crystal  symmetry  functional  remark  result
Cs2BeSiS4  F222  PBE  -  cell volume per atom 30.1 Å^3/atom
BaFe(SO4)2  P-1  r2SCAN+U  the magnetic order is undecided  largest local moment 3.49 μ_B; net magnetization 0.00 T; min(E_non-FM) − EFM -0.4 meV per magnetic atom
Ti2Ni2InSb  P-4m2, No. 115  r2SCAN  -  theoretical density 7.25 g/cm³; cohesive energy Ec 4.48 eV atom⁻¹
K2HgRuCl6  Fm-3m, No. 225  r2SCAN+rVV10  the magnetic order is undecided  net spin moment 0.00 μ_B/atom